* Ca4Cl5F3 (Pm): PET-MAD-S 1.6 (machine-learned potential) (remark: doubtful: the cell and its end members may not have kept one structure) ΔE_mix vs. Pnma CaF2 and Pnma CaCl2 35.33 meV/atom